Simulation summary

| formula | case | theory | remark | result |
|---|---|---|---|---|
| α-cristobalite SiO2(101) with 4.9 single silanols per nm² | reaction O-W(NtBu)2(NMe2)* + H2S → O-W(NtBu)2(SH)* + HNMe2 (co-reactant's ligand exchange; following O-H* + W(NtBu)2(NMe2)2 → O-W(NtBu)2(NMe2)* + HNMe2; the grafted W is bonded to one O of the surface), 1.63 nm² cell | transition-state theory on RPBE//r2SCAN+rVV10 | r2SCAN+rVV10 missed its lab check on barriers; a lower path may exist | log10 of the rate of crossing the barrier in s⁻¹ (from the gas at 1 Torr, per free site, 100 °C) -14.4; log10 of the rate of crossing the barrier in s⁻¹ (from the gas at 1 Torr, per free site, 200 °C) -10.8; log10 of the rate of crossing the barrier in s⁻¹ (from the gas at 1 Torr, per free site, 300 °C) -8.4; log10 of the rate of crossing the barrier in s⁻¹ (from the gas at 1 Torr, per free site, 400 °C) -6.8 |
| (110)-oriented silicon in which every top surface atom carries one H atom | etch step (*Si)(*SiH)2SiI + I2(g) → (*Si)(*SiH)SiI2 + *SiHI (I2 breaking the Si-Si chain bond), 1.25 nm² cell | transition-state theory on rev-vdW-DF2//r2SCAN+rVV10 | r2SCAN+rVV10 missed its lab check on barriers; a lower path may exist | log10 of the rate of crossing the barrier in s⁻¹ (from the gas at 1 Torr, per free site, 25 °C) -31.8; log10 of the rate of crossing the barrier in s⁻¹ (from the gas at 1 Torr, per free site, 250 °C) -17.7; log10 of the rate of crossing the barrier in s⁻¹ (from the gas at 1 Torr, per free site, 600 °C) -10.0; log10 of the rate constant of crossing the barrier in s⁻¹ (from the adsorbed state, 25 °C) -28.8; log10 of the rate constant of crossing the barrier in s⁻¹ (from the adsorbed state, 250 °C) -11.4; log10 of the rate constant of crossing the barrier in s⁻¹ (from the adsorbed state, 600 °C) -2.1 |